Simulation summary

* Mg6AuAg (P4/mmm): EAM (force field) elastic constant C44 32.98 GPa
* Cd2ZnCl6, 2D form, strained +2.4% along both in-plane axes: r2SCAN+D3(BJ) ionization potential 8.24 eV
* AgInSn (P3m1): DFT (PBEsol) volume 22.5 Å³ per atom
* W3S5Te, 2D form: r2SCAN+rVV10 hole mass (harmonic mean over directions) 0.456 m_e
* Ba3HfTi2O9 (Amm2): DFT (PBEsol) formation energy -3.30 eV per atom
* defect chalcopyrite CdAl2Te4: DFT-LDA lowest optical phonon at the zone centre (negative if imaginary) 52.04 cm⁻¹, mean electronic relative permittivity 8.666, long-wavelength refractive index (mean over directions) 2.944
* TiWN (Cm), -2.25% (001) biaxial strain: AM05 density of states within about 0.2 eV of the Fermi level 0.354 states/eV per atom, energy relative to the unstrained cell 19.17 meV/atom, mean in-plane stress, positive in tension -11.73 GPa
* Ga4Al2P5As (Pmm2): DFT (PBEsol) bulk modulus 83 GPa